We ran DFT (PBEsol) on monoclinic Cl2F2K3Rb (Pm) (remark: doubtful: it includes the strain energy of another functional's geometry) and found that its energy of mixing from Rb2FCl and K2FCl in the Pma2 structure is -9.001 meV/atom.